DFT results

Compound  Space group  Theory  Result
ordered InSb0.75P0.25  P-43m  DFT-PBEsol  volume 32.1 Å³/atom
PbFCl-type BaHCl  -  SCAN+rVV10  calculated band gap 3.67 eV